Computed values

crystal & system & method & remark & activation barrier [eV] & overall barrier (largest rise from any state to a later one, desorption included) [eV] \\
\hline
Si0.5Ge0.5(100)-p(2×2) buckled-dimer surface, no adsorbates & etch step (*Ge)(*GeCl)(*Si)SiCl → the surface without it + SiCl2(g) (SiCl2 leaving, with its neighbour's Cl; once the site has reacted with 1 Cl2), 1.22 nm² surface cell & r2SCAN+rVV10 & this method missed its lab check on barriers; for the first to leave a perfect terrace; one random arrangement of the alloy; the products lie above the transition state; the saddle covers only part of the step & 1.61 & 4.42 \\